| crystal | system | method | remark | Cl 2p3/2 core-level binding energy (CLBE, from the surface's pre-adsorption vacuum level, aligned to one measured peak) [eV] |
|---|---|---|---|---|
| hydroxyl-terminated monoclinic HfO2 (-111) (terminal OH: 2.3 nm⁻², bridging OH: 2.3 nm⁻², H2O: 2.3 nm⁻²) | Cl atom (bonded to Mo) of intact adsorbed MoO2Cl2, θ = 0.76 nm⁻² | HSE06 ΔSCF on r²SCAN+rVV10 geometries | its lab check passed, but had no case like this; a bond of the surface opens | 203.86 |